DFT results

Task: estimate the rev-vdW-DF2 result for the reaction NH3* → NH2* + H* on Mo(110) precovered with 1.1 PhEt per nm² (1.75 nm² cell, PhEt: ethylbenzene).
Answer: r(N···H) of the scissile bond in the transition structure 1.33 Å, modulus of the imaginary harmonic frequency of the transition structure on a rigid slab 1298 1/cm, net atomic Bader charges summed over the adsorbate in the transition state -0.34 e and zero-point energy contribution to the forward activation barrier -0.18 eV

Task: estimate the rev-vdW-DF2 result for the reaction CH2NH2* → CH2NH* + H* on Mo/N-terminated β-Mo2N(001).
Answer: r(N···H) of the scissile bond in the transition structure 1.49 Å, modulus of the imaginary harmonic frequency of the transition structure on a rigid slab 1277 1/cm, net atomic Bader charges summed over the adsorbate in the transition state -0.74 e and zero-point energy contribution to the forward activation barrier -0.24 eV